Calculated properties

[rSCAN] HfZrN2 in Fdd2: average DOS within approximately ±0.4 eV of the Fermi level = 0.239 states/eV per atom
[MACE-MPA-0 (machine-learned potential)] ordered Ni2Ge0.5Si0.5 in Pmmn, +0.8% [010] uniaxial strain: ΔE vs. the undeformed cell = 0.576 meV/atom, uniaxial stress (+ tensile, − compressive) = 2.003 GPa
[PBEsol] ordered Sn0.25Si0.75 in Fmm2: distance from Sn to its farthest first-shell neighbor = 2.619 Å
[r2SCAN] Ti4W3IrSi8 in Pm, +2% [010] uniaxial strain: average DOS within approximately ±0.4 eV of the Fermi level = 0.567 states/eV per atom, ΔE vs. the undeformed cell = 1.910 meV/atom, uniaxial stress (+ tensile, − compressive) = 2.135 GPa